Computed values

Crystal	Space group	Case	Method	Remark	Substitution energy E_sub [eV]
In3P2Sb	Cm, no. 8	In-site Pb (Pb_In) (site 6 of 6), 1-in-18 replacement	hybrid DFT (HSE06)	doubtful	1.57
In6TeS3Se2	P3m1	As substituting for S (site 2 of 3), 1 in 9	r2SCAN+D3(BJ)	-	1.74
YScPt4Al2	P-6m2, no. 187	Al-site Ge (Ge_Al), 1-in-8 replacement	DFT (r2SCAN)	-	0.90
Mg3Pb4S3Se4	Cm, no. 8	Se-site Cl (Cl_Se) (site 4 of 4), 1-in-12 replacement	N12	doubtful: it includes the strain energy of another functional's geometry	-0.41
NbRuCu	I4mm, no. 107	Nb-site Ta (Ta_Nb), 1-in-9 replacement	DFT (PBEsol)	-	-0.20
CsYZnTe3	Cmcm, no. 63	Te-site As (As_Te) (6-fold site), 1-in-18 replacement	PET-OMat-S (machine-learned potential)	-	1.43
L12 TaRh3	-	Rh-site Nb (Nb_Rh), 1-in-24 replacement	optB88-vdW	doubtful: it includes the strain energy of another functional's geometry	0.90
Ba2Nb2O7	Cmc21	Sn substituting for Nb (6-fold site), 1 in 8	DFT (r2SCAN)	-	6.71